DFT (r2SCAN) gives GaSc<sub>4</sub>N<sub>2</sub>S [P-6m2, #187] an electrons per atom (filled shells, N 2p) of 4.2, a band centre from the Fermi level (filled shells, N 2p) of -4.13 eV, an electrons per atom (filled shells, S 3p) of 4.8 and a band centre from the Fermi level (filled shells, S 3p) of -4.76 eV.
DFT (r2SCAN) predicts that Ba<sub>3</sub>Ir<sub>4</sub>Zn<sub>2</sub> intermetallic [C2/m, #12] has an electrons per atom (filled shells, Ba 5p) of 6.0, a band centre from the Fermi level (filled shells, Ba 5p) of -13.93 eV, an electrons per atom (filled shells, Ir 5d) of 8.3, a band centre from the Fermi level (filled shells, Ir 5d) of -2.69 eV, an electrons per atom (filled shells, Zn 3d) of 10 and a band centre from the Fermi level (filled shells, Zn 3d) of -7.48 eV.
r2SCAN+rVV10 gives iodine dioxide [P2<sub>1</sub>/c, #14] an electrons per atom (filled shells, I 5p) of 2.7, a band centre from the valence band top (filled shells, I 5p) of -4.80 eV, an electrons per atom (filled shells, O 2p) of 4.8 and a band centre from the valence band top (filled shells, O 2p) of -3.58 eV.
DFT (r2SCAN) predicts that Rh<sub>3</sub>Zn<sub>2</sub>Ga intermetallic [P4/mmm, #123] has an electrons per atom (filled shells, Rh 4d) of 8.6, a band centre from the Fermi level (filled shells, Rh 4d) of -2.21 eV, an electrons per atom (filled shells, Zn 3d) of 10, a band centre from the Fermi level (filled shells, Zn 3d) of -6.82 eV, an electrons per atom (filled shells, Ga 4s) of 1.0 and a band centre from the Fermi level (filled shells, Ga 4s) of -7.46 eV.
r2SCAN+rVV10 gives C<sub>9</sub>H<sub>14</sub>ClNO<sub>4</sub> [P-1, #2] an electrons per atom (filled shells, N 2p) of 3.9, a band centre from the valence band top (filled shells, N 2p) of -8.09 eV, an electrons per atom (filled shells, Cl 3p) of 1.4 and a band centre from the valence band top (filled shells, Cl 3p) of -8.21 eV.
DFT (r2SCAN) gives MnGeO [Pmn2<sub>1</sub>, #31] an electrons per atom (filled shells, O 2p) of 5.1 and a band centre from the Fermi level (filled shells, O 2p) of -5.45 eV.
r2SCAN+rVV10 predicts that barium silver arsenide (BaAgAs) [P-6m2, #187] has an electrons per atom (filled shells, As 4p) of 4.6 and a band centre from the valence band top (filled shells, As 4p) of -2.38 eV.
DFT (r2SCAN) gives gallium chromium sulfide (GaCr<sub>3</sub>S<sub>5</sub>) [P1, #1] an electrons per atom (filled shells, Ga 4s) of 1.8, a band centre from the valence band top (filled shells, Ga 4s) of -3.89 eV, an electrons per atom (filled shells, Ga 4p) of 1.1, an electrons per atom (filled shells, Cr 3d) of 4.7, a band centre from the valence band top (filled shells, Cr 3d) of -2.46 eV and an electrons per atom (filled shells, S 3p) of 4.6.
DFT (r2SCAN) predicts that MnNiPd<sub>2</sub> intermetallic [P4/mmm, #123] has an electrons per atom (filled shells, Mn 3d) of 5.5, a band centre from the Fermi level (filled shells, Mn 3d) of -2.76 eV, an electrons per atom (filled shells, Ni 3d) of 8.8, a band centre from the Fermi level (filled shells, Ni 3d) of -1.65 eV, an electrons per atom (filled shells, Pd 4d) of 9.4 and a band centre from the Fermi level (filled shells, Pd 4d) of -3.16 eV.
DFT (r2SCAN) predicts that BaCaGe2 [Pnma] has an electrons per atom (filled shells, Ba 5p) of 6.0, a band centre from the Fermi level (filled shells, Ba 5p) of -13.97 eV, an electrons per atom (filled shells, Ge 4s) of 1.6, a band centre from the Fermi level (filled shells, Ge 4s) of -8.28 eV, an electrons per atom (filled shells, Ge 4p) of 3.5 and a band centre from the Fermi level (filled shells, Ge 4p) of -2.20 eV.
DFT (r2SCAN) gives nickel vanadium sulfide (Ni<sub>3</sub>V<sub>2</sub>S<sub>8</sub>) [Pbam, #55] an electrons per atom (filled shells, Ni 3d) of 8.6, a band centre from the valence band top (filled shells, Ni 3d) of -2.22 eV, an electrons per atom (filled shells, V 3d) of 3.8, a band centre from the valence band top (filled shells, V 3d) of -2.61 eV, an electrons per atom (filled shells, S 3p) of 4.4 and a band centre from the valence band top (filled shells, S 3p) of -3.45 eV.
DFT (r2SCAN) predicts that ScPdGa<sub>2</sub> intermetallic [Cmcm, #63] has an electrons per atom (filled shells, Ga 4p) of 2.4 and a band centre from the Fermi level (filled shells, Ga 4p) of -3.15 eV.
DFT (r2SCAN) predicts that Pd4AgGa [Cmmm] has an electrons per atom (filled shells, Ga 4p) of 2.0 and a band centre from the Fermi level (filled shells, Ga 4p) of -3.92 eV.
DFT (r2SCAN) predicts that Ag2ZnF5 [Cc] has an electrons per atom (filled shells, Ag 4d) of 9.6, a band centre from the valence band top (filled shells, Ag 4d) of -1.88 eV, an electrons per atom (filled shells, Zn 3d) of 9.9, a band centre from the valence band top (filled shells, Zn 3d) of -4.10 eV, an electrons per atom (filled shells, F 2p) of 5.7 and a band centre from the valence band top (filled shells, F 2p) of -3.82 eV.
DFT (r2SCAN) predicts that LaAuZnAl<sub>2</sub> intermetallic [I-4m2, #119] has an electrons per atom (filled shells, La 5d) of 2.3, a band centre from the Fermi level (filled shells, La 5d) of -2.02 eV, an electrons per atom (filled shells, La 4f) of 0.1, a band centre from the Fermi level (filled shells, La 4f) of -1.66 eV, an electrons per atom (filled shells, Au 5d) of 9.6 and a band centre from the Fermi level (filled shells, Au 5d) of -5.24 eV.
DFT (r2SCAN) predicts that lanthanum gallium carbide (La<sub>6</sub>Ga<sub>2</sub>C) [P2<sub>1</sub>/c, #14] has an electrons per atom (filled shells, Ga 4p) of 2.2, a band centre from the Fermi level (filled shells, Ga 4p) of -1.16 eV, an electrons per atom (filled shells, C 2p) of 3.0 and a band centre from the Fermi level (filled shells, C 2p) of -2.01 eV.